{"formula": "IrCoSb2Te2", "sg": "P21, no. 4", "xc": "SevenNet-0 (machine-learned potential)", "formation energy from the elements [eV atom⁻¹]": -0.34}
{"formula": "Ge3Pb5", "sg": "R3m", "xc": "HSE", "formation energy from the elements [eV atom⁻¹]": 0.31}
{"formula": "ThCr2Si2-type Ni2BaAs2", "xc": "rSCAN", "formation energy from the elements [eV atom⁻¹]": -0.75}
{"formula": "Bi2ZrO5", "sg": "Cmc21", "xc": "DFT-LDA", "formation energy from the elements [eV atom⁻¹]": -2.07}
{"formula": "ordered In0.2Al0.8P0.4Sb0.6", "sg": "Cm, no. 8", "xc": "r²SCAN", "formation energy from the elements [eV atom⁻¹]": -0.38}
{"formula": "ScAgTe2", "sg": "R3m", "xc": "AM05", "remark": "doubtful: it includes the strain energy of another functional's geometry", "formation energy from the elements [eV atom⁻¹]": -0.76}
{"formula": "Cu3Co3La3Ca2Li", "sg": "C2, no. 5", "xc": "HSE", "remark": "doubtful: this method may have relaxed the cell to another structure than the given one", "formation energy from the elements [eV atom⁻¹]": 0.21}
{"formula": "AgK2Rb2F5", "sg": "C2/m", "xc": "AM05", "remark": "doubtful: it includes the strain energy of another functional's geometry", "formation energy from the elements [eV atom⁻¹]": -2.24}
{"formula": "VRuHfN3", "sg": "Imm2, no. 44", "xc": "PET-OMat-S (machine-learned potential)", "formation energy from the elements [eV atom⁻¹]": -0.78}
{"formula": "ordered Ga0.25Al0.75P0.75Sb0.25", "sg": "Pmm2, no. 25", "xc": "SG4", "formation energy from the elements [eV atom⁻¹]": -0.30}
{"formula": "Ti2O", "sg": "P42/mnm", "xc": "HSE", "remark": "doubtful: it includes the strain energy of another functional's geometry", "formation energy from the elements [eV atom⁻¹]": -1.84}
{"formula": "Al4Fe5Si", "sg": "P4/mmm, no. 123", "xc": "GGA-PBEsol", "formation energy from the elements [eV atom⁻¹]": -0.43}
{"formula": "BaLaN4", "sg": "C2", "xc": "GGA-PBEsol", "formation energy from the elements [eV atom⁻¹]": -0.84}
{"formula": "Zr3Si3N8", "sg": "R-3m, no. 166", "xc": "optB86b-vdW", "formation energy from the elements [eV atom⁻¹]": -1.15}
{"formula": "In3GaTe4", "sg": "R3m", "xc": "rVV10", "formation energy from the elements [eV atom⁻¹]": -0.29}
{"formula": "CaAg2SnTe4", "sg": "I-42m", "xc": "SevenNet-l3i5 (machine-learned potential)", "formation energy from the elements [eV atom⁻¹]": -0.46}
{"formula": "MgAg2GeS2Te2", "sg": "Fmm2, no. 42", "xc": "BEEF-vdW", "formation energy from the elements [eV atom⁻¹]": -0.38}
{"formula": "AlLiTe2", "sg": "P-3m1, no. 164", "xc": "r2SCAN+SOC", "remark": "doubtful: it includes the strain energy of another functional's geometry", "formation energy from the elements [eV atom⁻¹]": -0.73}
{"formula": "RbCsS", "sg": "P42/mmc, no. 131", "xc": "DFT-LDA", "remark": "doubtful: it includes the strain energy of another functional's geometry", "formation energy from the elements [eV atom⁻¹]": -1.12}
{"formula": "NbLaSrBaO6", "sg": "Cm, no. 8", "xc": "r²SCAN", "formation energy from the elements [eV atom⁻¹]": -3.28}
{"formula": "NaBZrO4", "sg": "I-4, no. 82", "xc": "r²SCAN", "formation energy from the elements [eV atom⁻¹]": -2.81}
{"formula": "NaBaLaCl6", "sg": "P3", "xc": "r²SCAN", "formation energy from the elements [eV atom⁻¹]": -2.69}
{"formula": "MnCuYGe2", "sg": "I-4m2, no. 119", "xc": "DFT-LDA", "formation energy from the elements [eV atom⁻¹]": -0.46}
{"formula": "Cu2Ta3", "sg": "I4/mmm, no. 139", "xc": "PET-OMat-S (machine-learned potential)", "formation energy from the elements [eV atom⁻¹]": 0.05}